DFT results

## the gas-phase ion-pair formation e⁻ + SnMe(NMe2) → SnMe⁺ + NMe2⁻ + e⁻
B2GP-PLYP-D3(BJ)//ωB97X-D3(BJ) results
remark: not checked against measurements
reaction threshold energy from thermochemistry at 0 K: 9.05 eV

## gas-phase EI fragmentation pathway C₂F₅Cl + e⁻ → C₂F₅ + Cl⁺ + 2e⁻, parent molecule: chloropentafluoroethane
PBE0-D3(BJ)//ωB97X-D3(BJ) results
reaction threshold energy from thermochemistry at 0 K: 16.49 eV